DFT results

- one H sitting in an O vacancy of amorphous In-W oxide having In:W = 5:1, EF at the conduction band edge, referenced to half the total energies of O2 and H2: HSE06 (relaxed in HSE06) (remark: a learned potential made the glass; not checked against measurements; single trapped electrons weren't searched, and may be lower in hybrids; some of its traps are shallow in r2SCAN, and may ionise in a larger cell) SD of E_form over sites (charge state -1) 0.46 eV
- an O vacancy holding one H in amorphous In2O3 (in cells of 150 atoms), Fermi level at the conduction band minimum, against ½O2 and ½H2: HISS (remark: a learned potential made the glass; not checked against measurements; some of its traps are shallow in r2SCAN, and may ionise in a larger cell) SD of E_form over sites (charge state -1) 1.02 eV
- interstitial H in amorphous In-Mg oxide (In:Mg = 5:1), Fermi level at the conduction band minimum, against ½H2: DD-PBE0 (remark: a learned potential made the glass; not checked against measurements) SD of E_form over sites (charge state +1) 0.21 eV, site-to-site spread (1σ) in the formation energy of the -1 state with only the hydride counted for the -1 state 0.31 eV
- interstitial hydrogen in amorphous indium magnesium zinc oxide (In:Mg:Zn = 3:1:2), EF at the CBM, referenced to ½H2: HSE06 (relaxed in HSE06) (remark: a learned potential made the glass; not checked against measurements; some of its traps are shallow in r2SCAN, and may ionise in a larger cell) SD of E_form over sites (charge state -1) 0.42 eV
- interstitial hydrogen in amorphous indium tin zinc oxide (In:Sn:Zn = 1:1:1), EF at the CBM, referenced to ½H2: HISS (remark: a learned potential made the glass; not checked against measurements; some of its traps are shallow in r2SCAN, and may ionise in a larger cell) SD of E_form over sites (charge state -1) 0.52 eV
- one H sitting in an O vacancy of amorphous In-Sb oxide having In:Sb = 5:1, EF at the conduction band edge, referenced to half the total energies of O2 and H2: hybrid DFT (HSE06) (remark: a learned potential made the glass; not checked against measurements; some of its traps are shallow in r2SCAN, and may ionise in a larger cell) SD of E_form over sites (charge state -1) 0.25 eV
- Cl interstitial in amorphous In-Ga-O (In:Ga = 2:1), EF at the CBM, referenced to ½Cl2: hybrid DFT (HSE06) (remark: a learned potential made the glass; not checked against measurements) SD of E_form over sites (charge state -1) 0.33 eV
- interstitial H in amorphous SnO2, Fermi level at the conduction band minimum, against ½H2: DFT (r2SCAN) (remark: a learned potential made the glass; not checked against measurements; some of its traps are shallow in r2SCAN, and may ionise in a larger cell) SD of E_form over sites (charge state -1) 0.44 eV
- missing oxygen atom in amorphous In-Ga-Sn oxide with In, Ga and Sn in the atomic ratio 1:1:1, EF at the CBM, referenced to ½O2: DD-PBE0 (remark: a learned potential made the glass; not checked against measurements) SD of E_form over sites (charge state +2) 0.72 eV
- V_O defect in amorphous In-Sn oxide, In/Sn = 9/1, EF at the CBM, referenced to ½O2: DFT (r2SCAN) (remark: a learned potential made the glass; not checked against measurements) SD of E_form over sites (charge state +2) 0.64 eV
- interstitial O in amorphous In-Ga oxide (In:Ga = 1:1), Fermi level at the conduction band minimum, against ½O2: HSE06 (relaxed in HSE06) (remark: a learned potential made the glass; not checked against measurements, and a related check on crystals missed) SD of E_form over sites (charge state -2) 0.37 eV
- one F atom replacing one O atom in amorphous Ga-Zn oxide (Ga:Zn atomic ratio 1:1), EF at the conduction band edge, referenced to half the total energies of F2 and O2: DFT (r2SCAN) (remark: a learned potential made the glass; not checked against measurements) SD of E_form over sites (charge state +1) 0.30 eV